Simulation summary

## GeBiTe3 [P-1], Si incorporated on the Ge sublattice (SiGe), 1 out of 6
r2SCAN+SOC results
remark: doubtful: it includes the strain energy of another functional's geometry
substitutional energy: 0.33 eV

## CoIr [P-3m1], (10-11) slab, thickness t = 6.6 Å
HSE06 results
DOS within ~0.2 eV of EF: 0.480 states/eV per atom
spin polarisation near the Fermi level: 0.50 %
max. atomic spin moment ms: 2.245 μB

## NiCo2PdGe2 [P3m1], (11-20) slab, thickness t = 8.0 Å
r2SCAN results
magnetization M: 0.49 μ_B/atom

## Ni2Fe2Zr7Hf5 [C2]
PBEsol results
magnetization M: 0.03 μ_B/atom

## Mn2PAs [Pmn2_1], (100) slab, thickness t = 9.7 Å
LDA results
theoretical electronic band gap: 0.00 eV

## In4Ni2Mg [R-3m], (10-11) slab, thickness t = 3.7 Å
HSE06 results
theoretical electronic band gap: 0.00 eV

## Hf2WTiO8 [Imm2]
MS1 results
remark: doubtful: it includes the strain energy of another functional's geometry
enthalpy of formation: -3.00 eV/atom

## SnTa2O6 [C2/m], (010) slab, thickness t = 5.8 Å
HSE06 results
ionisation energy: 6.55 eV

## Sn7Ge2Si5 [Imm2], In incorporated on the Sn sublattice (InSn) (site 6 of 7), 1 out of 14
PBEsol results
remark: doubtful: it relaxed to a cell whose proportions differ from the given one's by over 8%
substitutional energy: 0.12 eV

## TiCl3 [C2/c], neutral Cl vacancy (site 1 of 3), 32-atom cell
r2SCAN+D3(BJ) results
average outward movement of the atoms coordinating the defect site: 0.198 Å
largest host-atom relaxation distance: 0.252 Å

## Mo4WS10 [Cm], 2D sheet, 1-layer
optB88-vdW results
remark: doubtful: it includes the strain energy of another functional's geometry
enthalpy of formation: -1.01 eV/atom

## Ni8Pt2Fe [C2/m], (100) slab, thickness t = 12.3 Å
HISS results
theoretical electronic band gap: 0.00 eV